| Formula | Space group | System | Theory | Remark | Average electron effective mass [m_e] | measured |
|---|---|---|---|---|---|---|
| ZnInGaO4 | R3m | - | HSE06 with spin-orbit coupling where it matters, over all directions | - | 0.25 | ZnInGaO4 (amorphous): electron mass 0.34 m_e |
| orthorhombic Ca2Ge | - | - | r²SCAN, without spin-orbit coupling, over all directions | - | 0.31 | - |
| MgGa2SnAs4 | I-42m | carriers: electrons | HSE06 with spin-orbit coupling where it matters, over all directions | - | 0.08 | - |
| Bi12OsO20 | I23 | - | r²SCAN, without spin-orbit coupling, over all directions | - | 1.14 | - |
| Lu2Se3 | Fddd | - | r²SCAN, without spin-orbit coupling, over all directions | - | 0.38 | - |
| Sr2In2SnS7 | P2_1/m, #11 | - | HSE06 with spin-orbit coupling where it matters, over all directions | - | 0.86 | - |
| Lu2O2S | P-3m1, #164 | - | r²SCAN, without spin-orbit coupling, over all directions | - | 0.67 | - |
| PbSc2Se4 | Pnma, #62 | - | r²SCAN+rVV10, without spin-orbit coupling, over all directions | - | 0.80 | - |
| α-SnWO4 | - | - | r²SCAN, without spin-orbit coupling, over all directions | - | 2.03 | - |
| Ba3Ge2Sb4 | P2_1/c, #14 | - | HSE06 with spin-orbit coupling where it matters, over all directions | - | 0.65 | - |
| HgGa4As4S | R3m, #160 | - | HSE06 with spin-orbit coupling where it matters, over all directions | - | 0.07 | - |
| orthorhombic inverse perovskite Sr3SiO | - | - | r²SCAN+rVV10, without spin-orbit coupling, over all directions | - | 0.24 | - |
| In2TiO5 | Pnma, #62 | - | r²SCAN, without spin-orbit coupling, over all directions | - | 0.32 | - |
| CdGa4As4S | R3m, #160 | - | HSE06 with spin-orbit coupling where it matters, over all directions | - | 0.08 | - |
| TlGaTe2 | I4/mcm, #140 | - | r²SCAN, without spin-orbit coupling, over all directions | - | 0.37 | - |
| zircon-type ScPO4 | - | - | r2SCAN | - | 4.47 | - |
| Sr3Sc4O9 | R3, #146 | - | r²SCAN, without spin-orbit coupling, over all directions | - | 2.17 | - |
| CdIn4I6 | P4/mnc, #128 | - | HSE06 with spin-orbit coupling where it matters, over all directions | - | 0.33 | - |
| kesterite Ag2ZnSnS4 | - | - | HSE06 with spin-orbit coupling where it matters, over all directions | - | 0.20 | - |
| LuRhO3 perovskite | - | - | r²SCAN, without spin-orbit coupling, over all directions | - | 3.16 | - |
| Ga27As25N2 | P1, #1 | - | r²SCAN, without spin-orbit coupling, over all directions | - | 0.06 | - |
| ZnTiF6 | R-3, #148 | - | r²SCAN+U+rVV10, without spin-orbit coupling, over all directions | - | 15.22 | - |
| AgIn5Te8 | P-42m, #111 | - | HSE06 with spin-orbit coupling where it matters, over all directions | - | 0.13 | - |
| TaMo2O6 | P4_2/mnm, #136 | - | HSE06 with spin-orbit coupling where it matters, over all directions | without spin-orbit coupling | 1.06 | - |
| RhSbSe | P2_13, #198 | - | HSE06 with spin-orbit coupling where it matters, over all directions | - | 1.81 | - |
| Ba4SiBr4 | C2/m, #12 | - | r²SCAN, without spin-orbit coupling, over all directions | - | 0.64 | - |
| Tl2SnP2S6 | P-3m1, #164 | - | HSE06 with spin-orbit coupling where it matters | - | 0.30 | - |
| CoPSe | Pbca | - | HSE06 with spin-orbit coupling where it matters | - | 1.10 | - |
| zircon LuVO4 | - | - | r2SCAN | - | 1.21 | - |
| Na4SiO4 | P-1, #2 | - | r²SCAN, without spin-orbit coupling, over all directions | - | 0.49 | - |
| Sn2Sb2Se5 | P-3m1, #164 | - | r²SCAN+rVV10, without spin-orbit coupling, over all directions | - | 0.23 | - |
| SrIn2As2 | P63/mmc | - | HSE06 with spin-orbit coupling where it matters, over all directions | - | 0.04 | - |